First-principles data

Compound	Case	Theory	Remark	Defect-induced initial-state Ti 2p core-level shift for one atom 3.1 Å from the defect center [eV]	Average initial-state Ti 2p BE shift due to the defect for 2 atoms 3.2 Å from its center [eV]	Defect-induced initial-state Hf 4f core-level shift for one atom 3.2 Å from the defect center [eV]	Average initial-state Ti 2p BE shift due to the defect for 2 atoms 3.3 Å from its center [eV]	Defect-induced initial-state O 1s core-level shift for one atom 3.4 Å from the defect center [eV]
m-phase HfO2(010) film between TiN(001) contacts	Al on Ti's site (0.4 Å outside the electrode's outer plane; nearest its centre are Al at 0.0 Å, O at 1.8 Å and N at 2.0 Å) in a stack	PBEsol on r2SCAN geometries	atoms' shifts narrowly missed their lab check; one small model of the interface; the stack has a lower, rebuilt form	-0.01	0.04	0.02	0.02	0.01